First-principles data

CO2 in Pa-3, at 1 GPa
functional: v2-sregTM
electron effective mass m*: 0.71 m_e

Cs2AgRhCl6 in Fm-3m
functional: DFT-HSE06
electron effective mass m*: 0.43 m_e